With DFT (r2SCAN), we obtain for a (001)-oriented surface of B1 YSe (14.2 Å film) a surface formation energy of 0.46 J/m². With MS0, we obtain for the (001) surface of SrIr4In6 (space group I-42m) (5.0 Å film) (remark: doubtful: it includes the strain energy of another functional's geometry) a surface formation energy of 1.47 J/m².